Computed values

With DFT-r2SCAN, we obtain for SrGa2Sb2 (R-3m) a magnetization M of 0.00 μ_B/atom.
With DFT-HSE06, we obtain for Cs2HgBr4 (Pnma) a computed Eg^dir of 3.58 eV and a computed fundamental gap including spin–orbit effects of 3.49 eV.
With DFT-r2SCAN, we obtain for LiSb3O8 (C2/c) a magnetization M of 0.00 μ_B/atom.
With DFT-r2SCAN, we obtain for the (10-10) surface of MgRhBi2 (P-3m1) a surface formation energy of 0.67 J/m2.
With the study of doping limits (r2SCAN+rVV10, against HSE06's band edges), we obtain for Ag2CdSnTe4 (I-4) a p-type doping limit above the VBM of 0.10 eV and an n-type pinning energy below the CBM of 0.21 eV.
With r2SCAN+rVV10, we obtain for SrAc2Bi9 (P4/mmm) an E_form of -0.59 eV per atom.
Calculations on rock-salt BaO with a search for hops corrected in HSE06 (with a learned potential, which alone relaxed some or all structures) yield a lowest barrier to long-range interstitial H migration with the HSE06 hybrid functional of 0.69 eV.
With DFT-r2SCAN, we obtain for HfZr2C3 (P-3m1) a shear modulus of 179 GPa and a Young's modulus E of 428 GPa.
Calculations on the (10-10) surface plane of Fe6Ga2B (P-62m) with DFT-r2SCAN yield a vacuum work function of 4.58 eV.
Calculations on DyCuIn (P-62m) with DFT-r2SCAN yield a calculated density of 9.10 g/cm³, an energy above the lowest-energy combination of other phases of -36 meV/atom and a total density of states (TDOS) at EF of 0.36 per eV per atom.
With r2SCAN+rVV10, we obtain for Ca2BiFeS5 (Pnma) a largest atom-resolved magnetic moment of 3.39 μB, a saturation magnetisation μ_0M_s of 0.00 T and an energy of the lowest non-ferromagnetic order relative to the ferromagnetic state of -34 meV per magnetic atom.
Calculations on CoNiSi4 (R-3m) with DFT-r2SCAN yield a γ (most stable face and termination) of 1.32 J/m2 and a work function of the most stable termination of the lowest-energy surface of 4.79 eV.
Calculations on the (10-11) surface plane of Ti4GeN3 (P6_3/mmc) with r2SCAN+rVV10 yield a surface formation energy of 2.15 J/m2.
Calculations on Ba3In3Al2 (Cmcm) with DFT-r2SCAN yield a magnetization M of 0.00 μ_B/atom.
With r2SCAN+rVV10, we obtain for Ag4Ga (I4/m) a shear modulus of 21 GPa and a Young's modulus E of 60 GPa.
With DFT-r2SCAN, we obtain for Bi16Ti15MoO56 (P-1) (remark: the magnetic order is undecided) a largest atom-resolved magnetic moment of 1.02 μB and a saturation magnetisation μ_0M_s of 0.02 T.